Simulation summary

thortveitite-type In2Si2O7 / r2SCAN+rVV10 / calculated E_gap: 3.61 eV
Ca2Ag, (10-10) film, about 7 Å thick, with La for the outermost Ca / HSEsol / calculated E_gap: 0.00 eV
NbPt3(100) surface (space group Pmmn), 4.6 Å slab / hybrid DFT (HSE06) / calculated E_gap: 0.00 eV
Au3InAl (space group P21/m) / hybrid DFT (HSE06) / calculated E_gap: 0.00 eV
BaMgY2O5 (space group Immm) / HSE12 / calculated E_gap: 4.95 eV
Sc4Au3Ge (space group R-3m), (10-10) surface, 6.8 Å film / hybrid DFT (HSE06) / calculated E_gap: 0.00 eV
ordered GeSe0.75Te0.25 (space group P21/m) / hybrid DFT (HSE06) / calculated E_gap: 1.14 eV
La2Cu2O5(010) surface (space group Pbam), 5.2 Å slab / hybrid DFT (HSE06) / calculated E_gap: 0.00 eV
Ca2MgRh3, (10-10) surface slab, thickness ≈ 10 Å, indices referred to the ordered cell / hybrid DFT (HSE06) / calculated E_gap: 0.00 eV
SrCu4Ga4(101) surface (space group I4/m), 7.9 Å slab / HISS / calculated E_gap: 0.00 eV
Zr3In, (0001) surface slab, with a thickness of about 10 Å / DFT (LDA) / calculated E_gap: 0.00 eV
Ni5Cu(101) surface (space group P4/mmm), 9.6 Å slab / hybrid DFT (HSE06) / calculated E_gap: 0.00 eV
Sc3SiSe2 (space group C2/c) / DFT (PBEsol) / calculated E_gap: 0.00 eV
hcp Ru / r2SCAN+D3(BJ)-ATM / calculated E_gap: 0.00 eV; vs experiment: band gap 0 eV (hexagonal, a metal, no gap)
RbSnCl2I (space group P-1), (110) surface, 13.8 Å film / hybrid DFT (HSE06) / calculated E_gap: 3.70 eV
KMgSbCl6(11-20) surface (space group P312), 13.4 Å slab / HISS / calculated E_gap: 4.68 eV